Simulation summary

Al4B4BaO14Pb (P-1, no. 2); r²SCAN; density: 3.91 g/cm³; cohesive energy: 6.32 eV/atom
BiNaS2 (Fd-3m, no. 227); r²SCAN; density: 5.16 g/cm³; energy above competing phases: -94 meV/atom; cohesive energy: 3.19 eV/atom
Fe3NiZr2 (P1, no. 1); r²SCAN; density: 7.72 g/cm³; energy above competing phases: 38 meV/atom; cohesive energy: 5.23 eV/atom; states at Fermi level: 0.73 per eV per atom
N6Ti3Zr2 (Cmmm, no. 65); r²SCAN; density: 5.53 g/cm³; cohesive energy: 6.64 eV/atom; states at Fermi level: 0.231 per eV per atom